First-principles data

Crystal, Space group, Theory, DD-r2SCANH minimum direct gap minus fundamental gap [eV]
HgH2PO4, P-1, DD-r2SCANH with spin-orbit coupling, 0.00
Li10PbSi2O10, C2/m, DD-r2SCANH with spin-orbit coupling, 0.00
BiB3O6, Pca21, DD-r2SCANH with spin-orbit coupling, 0.03
I2O5Sc2Sr3, "Cmcm, orthorhombic", DD-r2SCANH with spin-orbit coupling, 0.00
B2CdO6Ti, "R-3, rhombohedral", DD-r2SCANH with spin-orbit coupling, 0.11
rock salt CsH, "Fm-3m, cubic", DD-r2SCANH with spin-orbit coupling, 0.00
AsBiCs2Sn, "C2/m, monoclinic", DD-r2SCANH with spin-orbit coupling, 0.03
AlSbO4, P2/c, DD-r2SCANH with spin-orbit coupling, 0.00
AlOBr, Pmmn, DD-r2SCANH with spin-orbit coupling, 0.23
Li2ZnCl4, I-42m, DD-r2SCANH with spin-orbit coupling, 0.00
AlCaO4Y, "I4mm, tetragonal", DD-r2SCANH with spin-orbit coupling, 0.61
Rb2NaAs, Cmcm, DD-r2SCANH with spin-orbit coupling, 0.05